{"compound": "orthorhombic WNi2", "space_group": "Immm", "system": "neutral Ni vacancy, 27-atom simulation cell, Ni-rich chemical potentials", "method": "r2SCAN+rVV10", "formation energy [eV]": 2.37}
{"compound": "monoclinic TiSi2C3", "space_group": "Cm", "system": "neutral Ti vacancy (site 2 of 2), 48 atoms per supercell, pure elements as reference", "method": "LDA", "remark": "doubtful: it includes the strain energy of another functional's geometry", "formation energy [eV]": 6.28}
{"compound": "triclinic InGa7Te2Se6", "space_group": "P1", "system": "neutral antisite Se on the Te sublattice (next to 1 Ga and 2 In), 32 atoms per supercell, pure elements as reference", "method": "rVV10", "formation energy [eV]": -0.62}
{"compound": "orthorhombic IrGeP", "space_group": "Pmn21", "system": "neutral antisite Ge on the Ir sublattice, 24 atoms per supercell, pure elements as reference", "method": "optB88-vdW", "remark": "doubtful: it includes the strain energy of another functional's geometry", "formation energy [eV]": 3.75}